r2SCAN ΔSCF on r2SCAN+rVV10 geometries run on bare TiN(100), surface Ti atom (bonded to H and 5 N; 0.1 Å below the adsorbate-free surface's top heavy atom; one of 2 alike) beside intact adsorbed Si2H6, coverage 0.86 per nm² (remark: its lab check passed, but had no case like this) finished: core-level Ti 2p3/2 binding-energy shift (relative to the substrate's own line) = 0.08 eV, initial-state part of the Ti 2p3/2 shift (relative to the substrate's own line) = 0.15 eV, final-state (screening) part of the Ti 2p3/2 shift (relative to the substrate's own line) = -0.07 eV
RPBE ΔSCF on r2SCAN+rVV10 geometries run on clean (001) face of TiSi₂ in the C54 structure, surface Ti atom (bonded to 8 Si, and to C of the adsorbate; level with the adsorbate-free surface's top heavy atom) beside reacted GaEt3 (split into C4H10Ga (on Si and Ti) and C2H5 (on Si and Ti)), adsorption density 0.64 nm⁻² (remark: its lab check passed, but had no case like this; the thin slab distorts; the surface is metastable, as it has a lower form; other products may be lower) finished: core-level Ti 2p3/2 binding-energy shift (relative to the substrate's own line) = 0.36 eV